Computed values

Mg substituting for Ga adjacent to Li substituting for Ga in GaN (overall spin moment 1 μB when the defect charge is 0, 2 μB when it is -1, metastable arrangement when it is 0) was studied in HISS (remark: may be a broken-symmetry spin state; this method missed its lab check), where its E(0/−) - E_VBM equals 0.76 eV and its E_CBM - E(0/−) equals 3.30 eV.

Within DD-r2SCAN, Nb on Zr's site next to interstitial H in monoclinic ZrO2 (space group P21/c) (in its lowest form at each charge) (remark: the supercell may bias an open shell's anisotropy; not checked against measurements) is found to have a sensitivity of the defect formation energy to biaxial tensile strain in the (001) plane, charge state -1, electron chemical potential at the VBM of -90 meV/% and a strain sensitivity of the charged-state formation energy at the VBM, q = -1, uniaxial tensile stress along [100], signed per unit tensile strain of -59 meV/%.

An O atom (bonded to 3 In and 1 Ga; 3.17 Å from the defect) at an O vacancy (charge 0; the missing O was bonded to 2 In and 1 Ga; nearest metals In at 1.6 Å, Ga at 1.7 Å, In at 2.6 Å, In at 3.3 Å and In at 3.6 Å) in amorphous In-Ga-O with In:Ga = 2:1 was studied in r²SCAN (remark: such values missed their lab check; a learned potential made the glass), where its NQCC C_Q for ¹⁷O equals 1.15 MHz and its ηQ equals 0.46.

Within r2SCAN with HSE06 band edges, an interstitial Al atom in MgZn3Se4 (space group No. 215) (atomically ordered alloy, growth limit most favourable to defect formation, aluminum chemical potential of -0.07 eV measured from the element) (remark: a lower state may be missing; an unsure finite-size correction; not checked against measurements) is found to have an E_form at the VBM (q = +3) of -1.98 eV and a formation energy with the Fermi level at midgap of 1.98 eV.

the cobalt-containing Σ = 5 (001) twist boundary in face-centred cubic Ir (sitting substitutionally on Ir positions, solute excess counted as 1.35 solute atoms per nm²) was studied in PBEsol + Landauer transport (remark: the same calculation in r2SCAN missed its lab check on pure metals' clean boundaries; what a magnetic solute adds depends strongly on the functional; the functionals differ on the solute's moment; may not be converged), where its spin-resolved specific resistance (spin up) equals 1.26 fΩ m² and its spin-down channel area-specific resistance equals 1.22 fΩ m².

The reaction Ga(C2H5)3(g) → Ga(C2H5)2* + C2H5* (dissociative adsorption; Ga(C2H5)2 goes to the N atom and C2H5 to the Al atom) at two bonded surface atoms (bare Al and bare N) on adsorbate-free AlN(11-20) (lateral cell size 1.07 nm²) was studied in RPBE//r2SCAN+rVV10 (remark: not checked against measurements), where its reactant Ead (negative for exothermic adsorption) equals -0.57 eV and its reaction energy ΔEr with respect to the isolated reactants equals -0.27 eV.

tetragonal (P42/nmc) ZrO2 with Ge on 6.25% of the cation sites and Sn on 6.25% of the cation sites (stress-free, one quasi-random Zr28Ge2Sn2O64 cell) was studied in r²SCAN (remark: the same calculation in r2SCAN+rVV10 missed its lab check; the cell is held, and may deform if free; functionals disagree widely), where its mean static dielectric constant at fixed strain equals 49.9, its smallest principal static relative permittivity, strain-clamped equals 17.7, its intermediate principal value of the clamped static dielectric tensor equals 65.1 and its greatest principal value of the static relative permittivity tensor at zero strain change equals 66.9.

Within transition-state theory on r2SCAN+rVV10, one H2O molecule in non-crystalline Hf2Si2O5N2 (remark: not checked against measurements; a learned potential made the glass; may hold only below about 10^-5 Pa; for the intact gas, which may also react with the glass; may be too low, as a cell with no path isn't counted; uncertain by an order of magnitude or more; a real film may be far more permeable; in some cells the gas reacts beyond the saddle, or a lower path may be missing) is found to have a median log10 gas permeability over 4 cells (mol·m⁻¹·s⁻¹·Pa⁻¹, dilute limit, 25 °C) of -47.5.